Computed values

| Compound | System | Theory | Remark | Intensity-weighted band center in the harmonic approximation [cm^-1] |
|---|---|---|---|---|
| a-Si3N4 with NH2 and NH surface densities of 4.3 and 4.3 nm⁻² | band of the N-H stretch of NH bonded to two Si (2 modes per cell), A_cell = 1.2 nm² | PBEsol | such values missed their lab check in r2SCAN+rVV10; one small patch, and a learned potential made the glass | 3467 |